First-principles data

La2YNi2 (P4/mbm)
functional: DFT-r2SCAN
occupation n_5d per La atom: 2.4
E_F-referenced center of mass of the occupied La 5d partial DOS: -1.81 eV
occupation n_4f per La atom: 0.2
E_F-referenced center of mass of the occupied La 4f partial DOS: -1.36 eV
occupation n_4d per Y atom: 2.0
E_F-referenced center of mass of the occupied Y 4d partial DOS: -1.38 eV

As4Te3 (#166)
functional: r2SCAN+rVV10
occupation n_5p per Te atom: 4.1
E_F-referenced center of mass of the occupied Te 5p partial DOS: -3.34 eV

LaCuAu3 (Cmcm)
functional: DFT-r2SCAN
occupation n_5d per Au atom: 9.7
E_F-referenced center of mass of the occupied Au 5d partial DOS: -4.78 eV

NiMn3Cm4O12 (#2)
functional: r2SCAN+U
occupation n_3d per Ni atom: 8.2
band center ε_3d − E_VBM of occupied Ni states: -4.07 eV
occupation n_3d per Mn atom: 4.9
band center ε_3d − E_VBM of occupied Mn states: -4.51 eV
occupation number n_6d per Cm atom: 1.2
ε_6d − E_VBM (Cm, occupied states): -4.39 eV

Sc6Ga2CO (#123)
functional: DFT-r2SCAN
occupation n_3d per Sc atom: 1.8
E_F-referenced center of mass of the occupied Sc 3d partial DOS: -2.27 eV
occupation n_4s per Ga atom: 1.3
E_F-referenced center of mass of the occupied Ga 4s partial DOS: -6.63 eV
occupation n_4p per Ga atom: 2.9
E_F-referenced center of mass of the occupied Ga 4p partial DOS: -2.06 eV

MnFe14Ge (#65)
functional: DFT-r2SCAN
occupation n_3d per Mn atom: 5.8
E_F-referenced center of mass of the occupied Mn 3d partial DOS: -1.79 eV
occupation n_3d per Fe atom: 6.8
E_F-referenced center of mass of the occupied Fe 3d partial DOS: -2.34 eV
occupation n_4s per Ge atom: 1.5
E_F-referenced center of mass of the occupied Ge 4s partial DOS: -9.82 eV

Ga4Sb2O9 (#55)
functional: DFT-r2SCAN
occupation n_4s per Ga atom: 0.5
band center ε_4s − E_VBM of occupied Ga states: -6.20 eV
occupation n_4p per Ga atom: 0.8
band center ε_4p − E_VBM of occupied Ga states: -3.93 eV
occupation n_5s per Sb atom: 1.5
band center ε_5s − E_VBM of occupied Sb states: -5.90 eV

C5H7Cl3N2O (P21/c)
functional: r2SCAN+rVV10
occupation n_2p per N atom: 3.6
band center ε_2p − E_VBM of occupied N states: -6.26 eV
occupation n_3p per Cl atom: 5.2
band center ε_3p − E_VBM of occupied Cl states: -2.65 eV